At the DFT-r2SCAN level, tetragonal Ba-Ag-Zn-Sn compound Ba2AgZn3Sn4 (space group P-4m2) shows a lattice constant a of 4.770 Å and a c lattice constant of 11.38 Å.
According to DFT-r2SCAN, a zirconium substitutional on titanium (Zr_Ti) in monoclinic Ti-Al compound TiAl7 (space group P2/m) (sublattice concentration 1/4) has a density of states within about 0.4 eV of the Fermi energy of 0.431 states/eV per atom.
According to r2SCAN+rVV10, the (110) cubic Mg-Ru-Ni-Ga compound MgRuNiGa surface (space group F-43m) (film thickness 10.5 Å) has a γ_surf of 2.00 J/m^2.
At the DFT-r2SCAN level, an antimony substitutional on tin (Sb_Sn) in hexagonal Ba-Sr-Ga-Sn compound Ba2Sr3Ga5Sn (space group P-6m2) (sublattice concentration 1/4) (remark: doubtful) shows a ΔE_sub of -0.93 eV.